Computed values

We ran r2SCAN on a Li5Mo7Si4N18(0001) slab [P3m1] and found that its surface energy γ is 0.04 J m-2.
When a Ba4InO(010) slab [Cmcm] is calculated with r2SCAN+rVV10, the workfunction is 2.30 eV.
We ran r2SCAN+rVV10 on Te7O6F30 [P-1] and found that its crystallographic density D_x is 4.59 g/cm^3, its energy above the lowest-energy combination of other phases is 2 meV atom⁻¹ and its atomisation energy per atom is 3.42 eV/atom.
We ran r2SCAN+U on CaMnF4 [P4/mmm] and found that its calculated electronic band gap is 5.00 eV.
We ran r2SCAN on DyCoSi [Pnma] and found that its formation energy from the elements is -0.69 eV/atom.
When Mn2Co8Pt10B [R-3m] is calculated with r2SCAN, the formation energy from the elements is -0.17 eV/atom.
We ran r2SCAN on a PrPtSn(10-10) slab [P-62m] and found that its surface energy γ is 1.19 J m-2.
We ran r2SCAN on a LiMo3B8(31-2) slab [C2/m] and found that its surface energy γ is 1.82 J m-2.
We ran r2SCAN on interstitial H in CoNi8 [I4/mmm] and found that its binding energy of an extra hydrogen atom to the host lattice is -0.23 eV, its relaxation volume of one H interstitial is 2.2 Å3, its change in total cell magnetisation on addition of one hydrogen atom is -0.37 Bohr magnetons and its decrease in total magnetic moment on adding one H atom is 0.37 Bohr magnetons.
We ran r2SCAN+rVV10 on LaInBi [P4/nmm] and found that its weighted surface energy γ̄ (Wulff shape) is 0.57 J m-2, its percentage of total facet area from the dominant form in the equilibrium morphology is 48 %, its equilibrium crystal shape (ECS) flatness is 1.39, its particle elongation (Gibbs–Wulff construction) is 1, its Wulff shape sphericity Ψ is 0.85 and its nanoparticle formation energy (size 5 nm) is -0.665 eV/atom.
When B3Se2S [P-3m1] is calculated with r2SCAN+rVV10, the formation energy from the elements is -0.29 eV/atom.
When a WCoB(210) slab [Pnma] (slab: large) is calculated with r2SCAN, the DFT-r2SCAN H2O adsorption energy is -1.06 eV, the DFT-r2SCAN NH3 adsorption energy is -1.50 eV and the r2SCAN adsorption energy difference (H2O minus NH3) is 0.44 eV.
When MnCu4Sn [F-43m] is calculated with r2SCAN, the mean atomic volume is 13.8 Å³ per atom.
We ran r2SCAN on Ta8NiPd [P4/mmm] and found that its bulk modulus is 206 GPa.
When CsSr3Pd8Ge2As6 [P4/mmm] is calculated with PBEsol, the calculated electronic band gap is 0.00 eV.
When TeS2 [P-3m1] is calculated with optB86b-vdW, the formation energy from the elements is 0.03 eV/atom.